Q: What does r2SCAN+rVV10 give for SrCaMgAs2 (011) (space group No. 36)?
A: The surface energy is 0.92 J/m2.

Q: What does r2SCAN give for Zr2Ru5Si3 (151) (space group No. 36)?
A: The surface energy is 2.37 J/m2.

Q: What does r2SCAN give for KFe2GeN (112) (space group No. 63)?
A: The surface energy is 0.72 J/m2.

Task: estimate the r2SCAN result for Nd3Pt8Ga3 (100) (space group No. 12).
Answer: surface energy 1.22 J/m2

Task: estimate the r2SCAN+rVV10 result for NaCaP (211) (space group No. 216).
Answer: surface energy 0.91 J/m2

Task: estimate the r2SCAN result for the (105) surface of Fe3Ir4 (space group I4/mmm).
Answer: surface energy 2.38 J/m2

Q: What does r2SCAN give for Sr3IrN3 (0001) (space group No. 176)?
A: The surface energy is 0.63 J/m2.

Task: estimate the r2SCAN result for La2Ru5B4 (010) (space group No. 69).
Answer: surface energy 1.49 J/m2

Task: estimate the r2SCAN+rVV10 result for NaBiSe2 (10-17) (space group No. 166).
Answer: surface energy 0.47 J/m2

Task: estimate the r2SCAN result for V4GaC2 (10-10) (space group No. 194).
Answer: surface energy 2.49 J/m2

Task: estimate the r2SCAN result for Mg2Zn3Sn6 (021) (space group No. 63).
Answer: surface energy 0.42 J/m2

Q: What does r2SCAN+rVV10 give for MnAl2Te4 (001) (space group No. 121) (remark: may be polar)?
A: The surface energy is 0.63 J/m2.

Task: estimate the r2SCAN result for spinel magnesium thioaluminate (311).
Answer: surface energy 0.70 J/m2

Task: estimate the r2SCAN result for Co4Pd3 (107) (space group No. 139).
Answer: surface energy 1.75 J/m2

Q: What does r2SCAN+rVV10 give for CuAlTeSe (101) (space group No. 24)?
A: The surface energy is 0.57 J/m2.

Q: What does r2SCAN give for the (100) surface of Co5B16 (space group Pmma) (no spin)?
A: The surface energy is 2.29 J/m2.

Q: What does r2SCAN give for KAg9Al2 (310) (space group No. 141)?
A: The surface energy is 0.82 J/m2.

Q: What does r2SCAN give for Fe13Ge3 (210) (space group No. 221)?
A: The surface energy is 2.02 J/m2.

Q: What does r2SCAN+rVV10 give for arsenic trichloride (100) (space group No. 19)?
A: The surface energy is 0.13 J/m2.

Q: What does r2SCAN+rVV10 give for ordered AuI1.5Br0.5 (10-1) (space group No. 2)?
A: The surface energy is 0.19 J/m2.

Q: What does r2SCAN give for tetragonal TiRh (211)?
A: The surface energy is 2.07 J/m2.

Q: What does r2SCAN give for MnFe3Al (010) (space group No. 14)?
A: The surface energy is 2.01 J/m2.

Task: estimate the r2SCAN result for Ti5Sn (013) (space group No. 11).
Answer: surface energy 1.71 J/m2

Task: estimate the r2SCAN+rVV10 result for ZnBeTe2 (210) (space group No. 115).
Answer: surface energy 0.66 J/m2

Task: estimate the r2SCAN result for the (221) surface of Ba4OF6 (space group P-42m).
Answer: surface energy 0.38 J/m2

Q: What does r2SCAN give for YPd2B (10-10) (space group No. 180)?
A: The surface energy is 1.73 J/m2.

Task: estimate the r2SCAN result for CaTi2N3 (011) (space group No. 71).
Answer: surface energy 1.49 J/m2

Task: estimate the r2SCAN+U result for Mg4V2O9 (10-14) (space group No. 165).
Answer: surface energy 0.96 J/m2

Task: estimate the r2SCAN result for ScAuSi (10-12) (space group No. 187).
Answer: surface energy 1.42 J/m2

Q: What does r2SCAN give for MnTa4S8 (0001) (space group No. 194) (alternate slab termination)?
A: The surface energy is 0.52 J/m2.

Task: estimate the r2SCAN+rVV10 result for aluminum antimonide (110) (space group No. 216).
Answer: surface energy 0.77 J/m2

Q: What does r2SCAN give for Ba2AuBi (321) (space group No. 225)?
A: The surface energy is 0.50 J/m2.